DFT (PBE) gives cubic Cd3ZnS4 (No. 215) (same cell size and shape as Cd3ZnSe4) a theoretical smallest valence-to-conduction band gap at the same k-point of 0.826 eV.
PBE+U predicts that cubic K2AgFeF6 (No. 225) (under uniaxial strain of -2% in the [111] direction) (remark: not the ground state) has a net magnetic moment μ of 0.50 μB per atom.
r2SCAN meta-GGA gives rhombohedral CoAl5 (No. 167) a N(E) within ~0.4 eV of EF of 0.526 states/eV per atom.
DFT (PBEsol) predicts that hexagonal YbC6 (No. 194) (under biaxial strain of -0.75% in the (0001) plane) has an out-of-plane strain normal to (0001) of 0.596 %.